[r2SCAN + one-dimensional multiphonon theory with HSE06 coupling] A-type La₂O₃, substitutional N impurity at the O site, spin state with total moment 0 μB for defect charge +1 and 1 μB for defect charge 0, metastable form of the defect at charge 0 (remark: one charge is never the lowest (negative U); from an extrapolated curve; such values missed their lab check badly, and real capture can be far faster): σ_n(T = 300 K) for direct multiphonon capture of an electron at a defect of charge +1 = 9.5e-15 cm²
[DFT-HSE06] 4H-SiC, Sc-vacancy pair (Sc_Si–V_C), hk configuration, C(h) and Si(k) sites, total magnetic moment 0 μ_B for q = -1 and 1 μ_B for q = -2 (remark: the spin is unsure): ε(−1/−2) − E_v = 2.70 eV, E_c − ε(−1/−2) = 0.44 eV
[HSE06 on r2SCAN geometries] amorphous In-Zn oxide (In:Zn = 5:1), O atom (bonded to 3 In; 3.48 Å from the defect) at interstitial H (charge +1; as a hydroxyl; nearest metals Zn at 2.4 Å, In at 2.7 Å, In at 2.8 Å, In at 3.0 Å and In at 3.5 Å) (remark: such values missed their lab check; a learned potential made the glass): C_Q(¹⁷O) = 3.63 MHz
[DFT-PBEsol] (001) face of silicon (2×1 structure, rest of the surface covered with H), band of the antisymmetric Ge-H stretch of GeH3 bonded to Ge (2 modes per cell) at the reacting site after the step Ge2H6(g) → Ge2H5* + H* (at the two atoms of one dimer (bare Si and bare Ge)), in-plane cell area of 2.4 nm² (remark: not checked against measurements; the product may have lower forms; rough, from few k-points): infrared band strength per cell, summed over the two in-plane axes = 230 km/mol
[r2SCAN ΔSCF on r2SCAN+rVV10 geometries] clean (101̄0)-oriented GaN surface, N atom (in NH2; bonded to 2 H, and to 2 Ga of the surface) of the adsorbed product of the step NH3 → NH2* + H* (NH3 dissociates at a bond to H), surface concentration Γ = 1.01 nm⁻² (remark: its lab check passed, but had no case like this; the product may have lower forms): E_B(N 1s) (adsorbate-free surface E_vac = 0, calibrated to one experimental line) = 403.62 eV, N 1s binding energy shift relative to the substrate peak = 1.83 eV, ΔBE_initial(N 1s) vs. substrate peak = 0.73 eV, screening component of the substrate-referenced nitrogen 1s binding-energy shift = 1.10 eV
[r2SCAN-D4//ωB97X-D3(BJ)] the gas-phase protolysis Mo(N(CH3)2)4 + N2H4 → Mo(N(CH3)2)3(NH2NH) + HN(CH3)2 (remark: the same calculation in ωB97M-V missed its lab check on transition metals' reaction enthalpies): ΔH of reaction at 298 K = 0.6 kJ mol⁻¹
[PBEsol on r2SCAN geometries] Ru2Al3 (space group I4/mmm), Ag migration by the vacancy mechanism, on Al's site, paired with a vacancy of Al (remark: not checked against measurements): E_b(solute–vacancy), with E_b > 0 for attraction = 0.17 eV
[TASK on r2SCAN geometries] rutile GeO2 (P42/mnm) with Ta on 2.08% of the Ge sites (7.5×10²⁰ cm⁻³), periodic array of neutral dopants, at the undoped r2SCAN lattice, no spin-orbit coupling (remark: not checked against measurements): root-mean-square matrix element for electron scattering by dopants, multiplied by the cell volume, at wavevector transfer 0.62 Å⁻¹ and 1.07 eV from the band edge = 22 eV Å³
[HSE06 on r2SCAN geometries] amorphous Ga-Zn oxide (Ga:Zn = 1:1), O atom (bonded to 2 Ga and 1 Zn; 2.98 Å from the defect) at an O vacancy holding two H (charge +2; as one H on metal and a hydroxyl; the missing O was bonded to 1 Ga and 2 Zn; nearest metals Ga at 1.7 Å, Zn at 2.1 Å, Zn at 2.1 Å, Zn at 2.9 Å and Zn at 3.8 Å) (remark: such values missed their lab check; a learned potential made the glass): C_Q(¹⁷O) = 4.89 MHz
[RPBE on rescaled r2SCAN geometries] Al₂Au (space group Fm3̄m), freestanding (110) thin film (t = 0.64 nm), 3 atomic layers thick, [11̄0] transport direction, T = 300 K (remark: not checked against measurements): width-normalised ballistic conductance for a chemical potential shift of -0.2 eV = 6.12 G₀/nm, width-normalised ballistic conductance for a chemical potential shift of -0.1 eV = 6.19 G₀/nm, width-normalised ballistic conductance for a chemical potential shift of +0.1 eV = 6.15 G₀/nm, width-normalised ballistic conductance for a chemical potential shift of +0.2 eV = 6.48 G₀/nm
[HSE06-D3//r2SCAN+rVV10] Zr(NMe2)4 adsorbed on aminated monoclinic HfO2(001), with 3.8 bridging NH2 and 3.8 bridging OH per nm², coverage 0.95 per nm², intact (remark: not checked against measurements; partly dissociated, with a bond stretched by over 18%; the surface is metastable, as it has a lower form): ΔE_ads (negative means binding) = -1.72 eV
[RPBE on r2SCAN geometries] MoN (space group Pnma), Zr in solid solution, element-rich limits at μ_i = μ_i(pure element) or where a vacancy formation energy reaches zero, other compounds neglected (remark: the same calculation in r2SCAN missed its lab check; the perfect host can distort, which makes this less sure; this route is in doubt): Q (V_Mo mechanism, equilibrium, Mo-rich, from the most stable site) = 3.10 eV, activation energy for Mo-vacancy-mediated diffusion at equilibrium under N-rich conditions, referenced to the most stable site = 2.66 eV